Calculated properties

We ran PBE0-D3(BJ) on the gas-phase reaction GaMe2(SMe) → GaMe2 + SMe (remark: not checked against measurements) and found that its bond dissociation enthalpy at 298 K is 341.2 kJ mol⁻¹ and its ΔrS(298 K, 1 bar) is 161 J/(mol K).
When the gas-phase reaction MgCp(SMe) → MgCp + SMe is calculated with r²SCAN-D4//PBE0-D3(BJ) (remark: not checked against measurements), the bond dissociation enthalpy at 298 K is 301.8 kJ mol⁻¹.
When the gas-phase reaction BMe2(NEt2) → BMe2 + NEt2 is calculated with r²SCAN-D4//PBE0-D3(BJ) (remark: not checked against measurements), the bond dissociation enthalpy at 298 K is 473.0 kJ mol⁻¹.
When the gas-phase reaction Ti(iBu)(OMe)3 → Ti(OMe)3 + iBu is calculated with CCSD(T)//PBE0-D3(BJ), the bond dissociation enthalpy at 298 K is 236.9 kJ mol⁻¹.
When the gas-phase reaction YCp2(CF3) → YCp2 + CF3 is calculated with ωB97M(2)//PBE0-D3(BJ) (remark: not checked against measurements), the bond dissociation enthalpy at 298 K is 364.6 kJ mol⁻¹.
We ran r²SCAN-D4//PBE0-D3(BJ) on the gas-phase reaction InMe2(NEt2) → InMe(NEt2) + Me (remark: not checked against measurements) and found that its bond dissociation enthalpy at 298 K is 236.6 kJ mol⁻¹.
When the gas-phase reaction InH2I → InHI + H is calculated with r²SCAN-D4//PBE0-D3(BJ) (remark: not checked against measurements), the bond dissociation enthalpy at 298 K is 272.1 kJ mol⁻¹.
We ran CCSD(T)//PBE0-D3(BJ) on the gas-phase reaction Ag(NEtMe) → Ag + NEtMe (remark: not checked against measurements) and found that its bond dissociation enthalpy at 298 K is 132.1 kJ mol⁻¹.
We ran PBE0-D3(BJ) on the gas-phase reaction SO2Cl2 → SO2Cl + Cl (remark: not checked against measurements) and found that its bond dissociation enthalpy at 298 K is 250.9 kJ mol⁻¹ and its ΔrS(298 K, 1 bar) is 151 J/(mol K).
We ran ωB97M(2)//PBE0-D3(BJ) on the gas-phase reaction MnCp(CO)2(NCMe) → MnCp(CO)2 + MeCN (NCMe: acetonitrile) (remark: this method missed its lab check; far from the other functionals; a ground state's spin is unsure) and found that its bond dissociation enthalpy at 298 K is 206.0 kJ mol⁻¹.
We ran r²SCAN-D4//PBE0-D3(BJ) on the gas-phase reaction WF2(OH)4 → WF2(OH)3 + OH (remark: not checked against measurements) and found that its bond dissociation enthalpy at 298 K is 375.5 kJ mol⁻¹.
We ran ωB97M(2)//PBE0-D3(BJ) on the gas-phase reaction Zr(NH2)(NMe2)3 → Zr(NMe2)3 + NH2 (remark: not checked against measurements) and found that its bond dissociation enthalpy at 298 K is 419.5 kJ mol⁻¹.
We ran ωB97M(2)//PBE0-D3(BJ) on the gas-phase reaction Ru(acac)2(cod) → Ru(acac)(cod) + acac (acac: acetylacetonato, cod: 1,5-cyclooctadiene) (remark: not checked against measurements) and found that its bond dissociation enthalpy at 298 K is 315.3 kJ mol⁻¹.
We ran ωB97M(2)//PBE0-D3(BJ) on the gas-phase reaction GeH2(OH2) → GeH2 + H2O (remark: not checked against measurements) and found that its bond dissociation enthalpy at 298 K is 50.9 kJ mol⁻¹.
When the gas-phase reaction Co(thd)2 → Co(thd) + thd (thd: 2,2,6,6-tetramethyl-3,5-heptanedionato) is calculated with ωB97M-V//PBE0-D3(BJ) (remark: not checked against measurements), the bond dissociation enthalpy at 298 K is 454.2 kJ mol⁻¹, the ΔG (298 K, 1 bar) is 386 kJ mol⁻¹, the ΔG (500 K, 1 bar) is 337 kJ mol⁻¹ and the ΔG (700 K, 1 bar) is 288 kJ mol⁻¹.
We ran CCSD(T)//PBE0-D3(BJ) on the gas-phase reaction PbI3 → PbI2 + I and found that its bond dissociation enthalpy at 298 K is 50.1 kJ mol⁻¹.
We ran CCSD(T)//PBE0-D3(BJ) on the gas-phase reaction YCp2(SiH3) → YCp2 + SiH3 (remark: not checked against measurements; the program warned about an electronic state) and found that its bond dissociation enthalpy at 298 K is 276.9 kJ mol⁻¹.
When the gas-phase reaction TiCp(NEt2)3 → TiCp(NEt2)2 + NEt2 is calculated with r²SCAN-D4//PBE0-D3(BJ) (remark: not checked against measurements), the bond dissociation enthalpy at 298 K is 256.3 kJ mol⁻¹.
When the gas-phase reaction Ca(NMe2)2 → Ca(NMe2) + NMe2 is calculated with PBE0-D3(BJ) (remark: not checked against measurements), the bond dissociation enthalpy at 298 K is 246.5 kJ mol⁻¹ and the ΔrS(298 K, 1 bar) is 172 J/(mol K).
We ran PBE0-D3(BJ) on the gas-phase reaction Ru(acac)2(CO)2 → Ru(acac)2(CO) + CO (acac: acetylacetonato) (remark: this method missed its lab check) and found that its bond dissociation enthalpy at 298 K is 173.6 kJ mol⁻¹ and its ΔrS(298 K, 1 bar) is 155 J/(mol K).
We ran r²SCAN-D4//PBE0-D3(BJ) on the gas-phase reaction TaCl3(NH2)2 → TaCl2(NH2)2 + Cl and found that its bond dissociation enthalpy at 298 K is 403.1 kJ mol⁻¹.
When the gas-phase reaction Cu(acac)(vtms) → Cu(acac) + SiMe3(vinyl) (acac: acetylacetonato, vtms: vinyltrimethylsilane) is calculated with PBE0-D3(BJ) (remark: this method missed its lab check), the bond dissociation enthalpy at 298 K is 175.5 kJ mol⁻¹ and the ΔrS(298 K, 1 bar) is 184 J/(mol K).
We ran r²SCAN-D4//PBE0-D3(BJ) on the gas-phase reaction HfEt4 → HfEt3 + Et (remark: not checked against measurements) and found that its bond dissociation enthalpy at 298 K is 289.6 kJ mol⁻¹.
When the gas-phase reaction AsH2Br → AsH2 + Br is calculated with PBE0-D3(BJ), the bond dissociation enthalpy at 298 K is 258.3 kJ mol⁻¹ and the ΔrS(298 K, 1 bar) is 120 J/(mol K).
We ran ωB97M(2)//PBE0-D3(BJ) on the gas-phase reaction Zn(acac)2(OMe2) → Zn(acac)2 + Me2O (acac: acetylacetonato) (remark: not checked against measurements; a ligand is only loosely held) and found that its bond dissociation enthalpy at 298 K is 24.5 kJ mol⁻¹.
We ran r²SCAN-D4//PBE0-D3(BJ) on the gas-phase reaction ZnHEt → ZnEt + H and found that its bond dissociation enthalpy at 298 K is 317.3 kJ mol⁻¹.
When the gas-phase reaction NbCl5(thf) → NbCl5 + THF (thf: tetrahydrofuran) is calculated with ωB97M-V//PBE0-D3(BJ) (remark: not checked against measurements), the bond dissociation enthalpy at 298 K is 95.9 kJ mol⁻¹, the ΔG (298 K, 1 bar) is 44 kJ mol⁻¹, the ΔG (500 K, 1 bar) is 8 kJ mol⁻¹ and the ΔG (700 K, 1 bar) is -26 kJ mol⁻¹.
We ran ωB97M(2)//PBE0-D3(BJ) on the gas-phase reaction InF3(PH3) → InF3 + PH3 (remark: this method missed its lab check) and found that its bond dissociation enthalpy at 298 K is 83.4 kJ mol⁻¹.
We ran ωB97M-V//PBE0-D3(BJ) on the gas-phase reaction CH2 → CH + H and found that its bond dissociation enthalpy at 298 K is 421.7 kJ mol⁻¹, its ΔG (298 K, 1 bar) is 391 kJ mol⁻¹, its ΔG (500 K, 1 bar) is 370 kJ mol⁻¹ and its ΔG (700 K, 1 bar) is 347 kJ mol⁻¹.
We ran r²SCAN-D4//PBE0-D3(BJ) on the gas-phase reaction ZnH(NEt2) → ZnH + NEt2 (remark: not checked against measurements) and found that its bond dissociation enthalpy at 298 K is 281.6 kJ mol⁻¹.
When the gas-phase reaction YI → Y + I is calculated with r²SCAN-D4//PBE0-D3(BJ) (remark: not checked against measurements), the bond dissociation enthalpy at 298 K is 355.4 kJ mol⁻¹.
When the gas-phase reaction TiCpCl3 → TiCpCl2 + Cl is calculated with ωB97M-V//PBE0-D3(BJ) in PySCF, the bond dissociation enthalpy at 298 K is 325.5 kJ mol⁻¹.